DFT results

* Hf6TiN7 [R-3], neutral N vacancy (next to 6 Hf), 28-atom cell, from the pure elements: LDA (remark: doubtful: it includes the strain energy of another functional's geometry) defect formation energy 4.6 eV
* Ba$_{4}$SrInAl$_{5}$ [P$\bar{6}$m2, No. 187], point defect La$_{Ba}$ (14-fold site), sublattice concentration 1/12: PBEsol (remark: doubtful) substitution energy -0.5 eV
* NaLa$_{2}$TlSeS$_{3}$ [Pm, No. 6]: r²SCAN mean electron mass 0.96 electron masses
* Hf3SiO8 [Immm]: HSE06@PBE calculated band gap 4.6 eV
* TlHfSe$_{2}$Cl [P2$_{1}$/m, No. 11], (100)-oriented surface, thickness t = 8.2 Å: PBEsol electron affinity 4.1 eV
* Mg$_{3}$SSe$_{2}$ [Cc, No. 9]: N12-SX (remark: doubtful) hole mass (harmonic mean over directions) 0.658 m_e
* Ba9Ga4 [I4/m], (001) surface, 8.4 Å film: HSE06 work function 2.4 eV
* RaCd$_{2}$As$_{2}$ [P$\bar{3}$m1, No. 164], (11$\bar{2}$0)-oriented surface, thickness t = 9.1 Å: r2SCAN+rVV10 calculated smallest direct gap 0.639 eV
* Mg$_{2}$TiGa [P4/mmm, No. 123], neutral point defect Ga$_{Mg}$, vs. pure elements, 32 atoms/cell: r²SCAN defect formation energy -0.8 eV
* rutile GeO$_{2}$ [P4$_{2}$/mnm, No. 136]: r2SCANh calculated widest gap near the Fermi level 3.558 eV, calculated gap between filled and empty levels 3.558 eV [measured: band gap = 4.6 eV (rutile)]
* tetragonal Sr2CoMoO6, Na-on-Sr substitution (NaSr), 1 of 6 replaced: PBEsol (remark: not the ground state; doubtful: two programs disagree under PBEsol) density of states within about 0.4 eV of the Fermi level 0.372 states/eV per atom, spin polarisation near the Fermi level -60.09 %, net spin moment of the cell 9.933 μB
* Zr$_{4}$Co$_{7}$Ge$_{3}$Si$_{3}$ [R3m, No. 160], neutral point defect V$_{Zr}$ (13-fold site), 34-atom supercell: r²SCAN mean outward shift of the defect site's first shell of neighbours -0.057 Å, largest shift of a host atom 0.183 Å